Simulation summary

With r²SCAN, we obtain for bismuth impurity atoms dissolved in NbC (niobium monocarbide) (Fm-3m) (chemical-potential range limited by precipitation of the pure elements or by vacancies forming spontaneously, without other compounds as competing phases) (remark: this method missed its lab check; this route is in doubt) a Nb-rich equilibrium activation enthalpy of diffusion via V_Nb, with its most stable site as the zero of energy of 6.59 eV, an equilibrium activation energy for diffusion by the C vacancy mechanism, relative to its most stable site (Nb-rich limit) of 6.04 eV, an equilibrium activation energy for diffusion by the Nb vacancy mechanism, relative to its most stable site (C-rich limit) of 6.53 eV and a C-rich equilibrium activation enthalpy of diffusion via V_C, with its most stable site as the zero of energy of 6.23 eV.